DFT results

According to r2SCAN+rVV10 with HSE06 band edges, a tetragonal ZnIn2Te4(100)/tetragonal MgF2(110) heterostructure has a VBM of ZnIn2Te4 relative to MgF2 of 5.49 eV and a CBM of ZnIn2Te4 relative to MgF2 of -2.70 eV.